Formula, Symmetry, Case, Theory, Remark, Isotropic ²⁹Si hyperfine coupling a [MHz], Axial ²⁹Si hyperfine coupling b (A∥ = a + 2b) [MHz]
3C-SiC, F-43m, "silicon-site copper, 3C polytype, charge -2, spin 1/2, about C1 symmetry, nucleus: Si with 4 C at 1.83 to 1.91 Å, 3.05 Å from the atom with the most spin", r2SCAN on HSE06 geometries, the isotropic part lacks core polarization, 8.35, -0.60
Si, -, "complex formed by substitutional carbon and substitutional indium, charge 0, spin 1/2, about Cs symmetry, nucleus: Si with 3 Si at 2.32 to 2.34 Å and 1 In at 2.61 Å, with the most spin, mean of 2 alike", PBEsol on HSE06 geometries, the cell is far too small for this state; the isotropic part lacks core polarization, -9.61, -6.65